With DFT-HSE06, we obtain for the (110) face of orthorhombic AgCsSe3U in No. 63 (4.0 Å film) a net magnetic moment μ of 0.33 μB per atom.
With DFT (LDA), we obtain for orthorhombic Hf2NiSi3 in No. 69 a density of states N(E) averaged over approximately EF ± 0.4 eV of 0.265 states/eV per atom.
With DFT-r2SCAN, we obtain for trigonal Al2Fe9Ga in No. 164 a D_calc of 7.171 g/cm^3, an average nearest-neighbor distance of 2.571 Å, a lattice parameter a of 5.152 Å, a c-axis length of 6.309 Å, an average distance from Ga to its 12 nearest neighbors of 2.576 Å and an average distance from Al to its 12 nearest neighbors of 2.576 Å.
Calculations on Ga substituting for Cd (Ga_{Cd}) in cubic CdMg3S4 in No. 215 (1 in 8) with r2SCAN+D3(BJ)-ATM yield a substitutional energy of 1.48 eV.
With DFT-r2SCAN, we obtain for neutral antisite Si on the Ti sublattice (Si_{Ti}) in hexagonal FeSiTi in No. 189 (27-atom cell) (remark: doubtful) a mean outward displacement of first-shell atoms from the defect site of -0.061 Å and a maximum change in position of a host atom of 0.390 Å.
Calculations on the (001) face of scheelite-type CsO4Tc in No. 88 (13.9 Å film) with HLE16 yield a VBM depth below vacuum of 9.07 eV.
Calculations on Hf6Fe5Ni in Immm with mBEEF yield a density of states N(E) averaged over approximately EF ± 0.4 eV of 0.562 states/eV per atom.
With DFT-r2SCAN, we obtain for the (110) face of tetragonal AuGa2RhSr in No. 129 (6.5 Å film) a work function of 3.57 eV.
With DFT-r2SCAN, we obtain for rhombohedral HfS8Sn3 in No. 166 an E_mix (ref. SnS2 and HfS2, both Fd-3m) of 45.43 meV atom⁻¹.
With DFT-r2SCAN, we obtain for tetragonal Pb2S3SeSn2 in No. 99 (remark: doubtful: the gap is so narrow that the bands may be inverted) an electron effective mass m* of 0.23 m_e.
Calculations on the (110) face of tetragonal Ag7Cu in No. 123 (10.1 Å film) with DFT-r2SCAN yield an average nearest-neighbor distance of 2.767 Å, a vertical distance between the film's topmost and bottommost nuclei of 8.162 Å and a shortest nearest-neighbor distance of 2.561 Å.
With PBEsol+D3(BJ), we obtain for a neutral Te monovacancy (V_{Te}) (site 5 of 6) in monoclinic Cd2MgTe3 in No. 8 (36-atom cell, from the pure elements) (remark: doubtful: it includes the strain energy of another functional's geometry) a formation energy E_f of 3.18 eV.